Simulation summary

## Cd1 Hg4 S1 Te4 (#44), (010) slab, 11.3 Å thick
Stillinger-Weber (force field) results
surface energy σ: 0.44 J m⁻²

## Ir2 Sb2 Ta1 Y1 (#31)
HSE results
computed minimum direct band gap: 1.752 eV
hole conductivity effective mass (directional harmonic mean): 0.454 m_e